First-principles data

W-site Co next to a Se-site O in an unsupported 2H-WSe₂ monolayer
functional: r2SCAN+rVV10
remark: not checked against measurements
formation energy when neutral (from hcp Co, O2 gas, bcc W and solid Se): 1.14 eV

S-site CF substitutional in a freestanding trigonal-prismatic (2H) WS₂ monolayer
functional: r2SCAN+rVV10
remark: a lower bound, as the guest's own compounds aren't counted; not checked against measurements
E_f(q=0) under W-rich conditions with graphite and F₂ gas as the C and F references: -0.65 eV
E_f(q=0) under S-rich conditions with graphite and F₂ gas as the C and F references: 0.62 eV

Zr substitutional at the Pt site of freestanding single-layer 1T-PtSe₂
functional: HSE06 hybrid DFT
remark: a hybrid suits the metal reservoir poorly; not checked against measurements
formation energy when neutral (from hcp Zr and fcc Pt): -2.56 eV

CH₂ substituting for N in freestanding monolayer h-BN
functional: rev-vdW-DF2
remark: the same atoms are lower as another defect; a lower bound, as the guest's own compounds aren't counted; not checked against measurements
E_f(q=0) under B-rich conditions with graphite and H₂ gas as the C and H references: 2.17 eV
E_f(q=0) under N-rich conditions with graphite and H₂ gas as the C and H references: 4.72 eV